{"compound": "CuC4N2H4Cl2", "space_group": "C2/m", "system": "at 1.5 GPa", "method": "r2SCAN+D3(BJ)", "calculated band gap [eV]": 1.03}
{"compound": "intermetallic InSc2Hf", "space_group": "P4/mmm, no. 123", "method": "WC", "calculated band gap [eV]": 0.00}
{"compound": "Ga4Se3S", "space_group": "P63mc, no. 186", "system": "+2.4% biaxial strain in the (0001) plane", "method": "HSE06+D3(BJ)", "calculated band gap [eV]": 1.38}
{"compound": "intermetallic La3Ni2Au2", "space_group": "C2/m, no. 12", "method": "OFR2", "calculated band gap [eV]": 0.00}